| Crystal | Space group | Theory | Result |
|---|---|---|---|
| C2H6Br2S | P21/c | r2SCAN+rVV10 | incompressibility 11 GPa |
| BaInSn3 | Cmcm | r2SCAN meta-GGA | unscreened plasma energy of the conduction electrons 5.04 eV; minimum unscreened plasma energy over polarizations 1.50 eV; lowest volume plasmon energy E_p 10.99 eV; solar absorptance of an opaque sample 37 %; visible transmittance T_vis at a film thickness of 10 nm 19 %; width of the photon-energy range with hyperbolic dispersion 0.62 eV |
| Cs2SrAs2O7 | C2/c | r2SCAN meta-GGA | EFG V_zz (Cs) -5.93 ×10²¹ V/m²; (V_xx − V_yy)/V_zz at the Cs site 0.46; absolute value of the nuclear quadrupole coupling constant of cesium 0.492 MHz; highest Cs NQR frequency 0.103 MHz; EFG V_zz (Sr) 3.62 ×10²¹ V/m²; (V_xx − V_yy)/V_zz at the Sr site 0.34 |
| Ag2CuInSe4 | I-42m | r2SCAN meta-GGA | bulk resistivity times mean free path along the axis where the product is largest 197 ×10⁻¹⁶ Ω m² |
| lithium tetrafluoroantimonate | P213 | HSE06 hybrid DFT | calculated smallest direct band-gap energy E_g,dir 6.78 eV; calculated E_g^SOC 6.61 eV; calculated minimum direct band gap with spin-orbit coupling 6.69 eV |
| Rb5BrCl4 | C2/m | r2SCAN+rVV10 shifted to the HSE06 gap | absorption threshold for vertical transitions at α = 1 μm⁻¹ 5.99 eV; calculated E_onset − E_g 0.14 eV; absorption threshold for vertical transitions at α = 10 μm⁻¹ 6.92 eV; coefficient of direct absorption for 589 nm light 0.00 per μm; theoretical maximum power conversion efficiency of a 0.5 μm thick solar cell from direct absorption 0.0 % |
| Mg4PdAg2In | R-3m | r2SCAN meta-GGA | volume per atom 18 Å^3/atom |
| Sc7BBr12 | R-3 | HSE06 hybrid DFT | max abs(m) in Sc atomic spheres 0.53 μB; max abs(m) in B atomic spheres 0.13 μB |